First-principles data

Y3Fe2O3(BO3)3 in R3 | r2SCAN+U | highest magnetic moment on any atom 3.79 Bohr magnetons | magnetization 0.00 T | FM stabilisation energy against the most favourable competing order -154 meV per magnetic atom
antiperovskite Mg3BiN | DD-r2SCANH with spin-orbit coupling | DD-r2SCANH minimum direct gap minus fundamental gap 0.25 eV
Si2BON3 in R32 | AFQMC on cohesion (with the RPA's size correction) | E_coh (AFQMC) 6.34 eV per atom | correlation share of E_coh 31 %
V3Mn3BeSi2 in P-62m | r2SCAN meta-GGA | ΔHf -0.36 eV per atom